Simulation summary

compound, symmetry, method, remark, total magnetic moment per atom [Bohr magnetons per atom], experimental value
NbFeSn₄, P4/nbm, r²SCAN, -, 0.00, -
AlGe₃MoN₅, P1, r²SCAN, -, 0.00, -
Zn₇Be₇Se₁₀S₄, Fdd2, r²SCAN, -, 0.00, -
LaYGa₂O₆, C2/c, r2SCAN+rVV10, -, 0.00, -
Mg₁₀NbV₅O₁₆, Cm, r2SCAN+U, -, 0.00, -
Sb4As2Te3, P-1, r2SCAN+rVV10, -, 0.00, -
AuIrO4, R-3m, r2SCAN+rVV10, the magnetic order is undecided, 0.12, -
Cu₅O₄F, P1, HSE, -, 0.00, -
Na₂HgSn, P6₃/mmc, r2SCAN+rVV10, -, 0.00, -
Ag₄Se, P2₁, r2SCAN+rVV10, -, 0.00, -
Mn₃Ga, Pm-3m, r²SCAN, the magnetic order is undecided, 0.00, "Mn3Ga (D022, I4/mmm): saturation moment per atom = 0.26 μB"
Be₂GeON₂, P-4m2, r²SCAN, -, 0.00, -
BaMnSc₂S₅, Amm2, r²SCAN, -, 0.00, -
Ba₅Zr₂P₃, P4/mmm, r²SCAN, the magnetic order is undecided, 0.00, -
Ag₂GaBO₄, Pc, r²SCAN, -, 0.00, -
ZrTiMn₃Si, P6₃mc, r²SCAN, the magnetic order is undecided, 0.20, -
HgCoS2, R3m, r²SCAN, -, 0.00, -
Nb₆C, P-3m1, r²SCAN, -, 0.00, -
Y2AgIn2, Pmc21, r²SCAN, -, 0.00, -
Rb3Zr2Cl9, P63/mmc, HSEsol, -, 0.00, -
Co₄Sn₅, C2/m, r²SCAN, the magnetic order is undecided, 0.78, -
Sr₂Y₂CP₂, Cmce, r²SCAN, -, 0.00, -
nickel(II) oxide, P6₃/mmc, HSE, -, 0.00, -
CuMgMnPtSe₄, P-1, r2SCAN+rVV10, -, 0.00, -